potassium fluoride (KF) (P63/mmc), temperature: 600, phases: crystal
functional: DFT (r2SCAN)
AIMD crystal volume at 600 K: 19.97 Å^3/atom